Computed values

crystal, space group, system, theory, result
yttrium disilicide, No. 12, -, r²SCAN, "near-Fermi-level density of states (DOS, window half-width ≈ 0.2 eV) 0.208 states/eV per atom; Voigt–Reuss–Hill shear modulus 59.98 GPa; isotropic Young's modulus in the Voigt–Reuss–Hill (VRH) scheme 148.2 GPa; relative energy vs. the I41/amd polymorph -22.25 meV/atom; Voigt-Reuss-Hill Poisson ratio ν_VRH 0.235; vL (polycrystal) 6.538 km s⁻¹"
Cr2TiTe2Se2, No. 8, "-1.5% uniaxial strain along [100], other dimensions held", r²SCAN, "near-Fermi-level density of states (DOS, window half-width ≈ 0.2 eV) 0.325 states/eV per atom; electron spin polarization in an energy window around EF 46.45 %; max. atomic spin moment ms 3.211 μB"
HgCu5, No. 123, -, r²SCAN, "near-Fermi-level density of states (DOS, window half-width ≈ 0.2 eV) 0.287 states/eV per atom; relative energy vs. the P-62m polymorph -2.86 meV/atom"
MnP-type molybdenum monoarsenide, No. 62, "+2% biaxial strain in the (001) plane, other dimensions held", MS1, "near-Fermi-level density of states (DOS, window half-width ≈ 0.2 eV) 0.572 states/eV per atom"
Mg3Pd4Ga2, P-3m1, -2.4% biaxial strain in the (0001) plane, PBEsol, "near-Fermi-level density of states (DOS, window half-width ≈ 0.2 eV) 0.370 states/eV per atom; mean in-plane stress (negative in compression) -6.548 GPa"
cubic Laves phase NpRu2, -, -, PBEsol, "near-Fermi-level density of states (DOS, window half-width ≈ 0.2 eV) 2.383 states/eV per atom; electron spin polarization in an energy window around EF 50.09 %; max. atomic spin moment ms 3.138 μB"
Ag7Cu, No. 123, +2% biaxial strain in the (110) plane, HSE12s, "near-Fermi-level density of states (DOS, window half-width ≈ 0.2 eV) 0.236 states/eV per atom"
rutile-type tantalum dioxide, -, -, rev-vdW-DF2, "near-Fermi-level density of states (DOS, window half-width ≈ 0.2 eV) 0.410 states/eV per atom"
TiPdGe, No. 189, -, vdW-DF3-opt2, "near-Fermi-level density of states (DOS, window half-width ≈ 0.2 eV) 0.502 states/eV per atom"
Sc3CoGa3Ge2, No. 189, -, MS-B86bl, "near-Fermi-level density of states (DOS, window half-width ≈ 0.2 eV) 0.291 states/eV per atom"
ZrZnPbAl, Pmmm, -, HSE06, "near-Fermi-level density of states (DOS, window half-width ≈ 0.2 eV) 0.366 states/eV per atom"
MoCoGe, No. 194, at 6 GPa, r²SCAN, "near-Fermi-level density of states (DOS, window half-width ≈ 0.2 eV) 1.018 states/eV per atom; ΔH relative to Pnma 118.5 meV/atom"
FeAgO4, I-4, "+1.6% biaxial strain in the (100) plane, other dimensions held", r²SCAN, "near-Fermi-level density of states (DOS, window half-width ≈ 0.2 eV) 0.367 states/eV per atom; electron spin polarization in an energy window around EF 65.06 %; max. atomic spin moment ms 1.101 μB"
Mo2RhCo5, No. 38, -, HSE06, "near-Fermi-level density of states (DOS, window half-width ≈ 0.2 eV) 0.518 states/eV per atom; electron spin polarization in an energy window around EF 3.70 %; max. atomic spin moment ms 1.891 μB"
MgTaPt6, No. 123, -, BLYP, "near-Fermi-level density of states (DOS, window half-width ≈ 0.2 eV) 0.544 states/eV per atom"
Ni2Al3, No. 139, -, AM05, "near-Fermi-level density of states (DOS, window half-width ≈ 0.2 eV) 0.267 states/eV per atom"